* AgLiTcCl6 (silver lithium technetium chloride) (space group R3), Ni atom occupying a Li lattice site, site fraction 1/4: DFT (r2SCAN) (remark: doubtful: it includes the strain energy of another functional's geometry) energy of substitution -2.80 eV
* As2Sb2Br3Cl3I6, freestanding sheet: DFT-PBE (remark: doubtful) CBM depth below vacuum 4.16 eV
* GeSiCSn (space group P3m1): r2SCAN+rVV10 density of states within about 0.4 eV of the Fermi energy 0.063 states/eV per atom
* hexagonal-diamond Ge(11-20) (space group P6_3/mmc), H-terminated 4.0 Å slab: PW91 calculated min. direct gap 3.096 eV
* HfZrO4 (hafnium zirconium oxide) (space group P-4m2), Ti atom occupying a Zr lattice site, site fraction 1/4: DFT-PBEsol unit cell dimension a 3.578 Å, length of lattice vector c 5.059 Å, doped-site bond distance d_avg, averaged over the 4 nearest neighbours 1.879 Å, change in average atomic volume -1.822 %
* full-Heusler TiCo2Sn(110), film thickness 6.4 Å: DFT-PBE magnetization M 0.04 μB/atom
* Rb2Tl2BrCl5 (space group I4mm): hybrid DFT (HSE06) calculated energy band gap 1.41 eV
* SnPbSi4C5Ge (space group Pm): AM05 (remark: doubtful: it includes the strain energy of another functional's geometry) E_form 0.40 eV atom⁻¹